Simulation summary

NiSc6Sb2 [P-62m] by r²SCAN → N_3d(E_F) of Sc in states/(eV·Sc atom) 0.81, N_3d(E_F) of Ni in states/(eV·Ni atom) 0.26, N_5s(E_F) of Sb in states/(eV·Sb atom) 0.009, N_5p(E_F) of Sb in states/(eV·Sb atom) 0.059
HfPt5Ge [P4/mmm] by r²SCAN → bulk modulus 225 GPa